{"compound": "4H-silicon carbide", "space_group": "P63mc", "system": "Hg_{Si} center, 4H polytype, charge 0, spin 1, on the hexagonal site of Si, about Cs symmetry, nucleus: Si with 4 C at 1.86 to 1.89 Å, 3.8 Å from the atom with the most spin, mean of 2 alike", "method": "r2SCAN on HSE06 geometries", "remark": "rough, as it's sensitive to the k-mesh; the isotropic part lacks core polarization", "isotropic hyperfine constant a(²⁹Si) [MHz]": 10.7, "A_dip(²⁹Si) (A∥ = A_iso + 2A_dip) [MHz]": -0.68}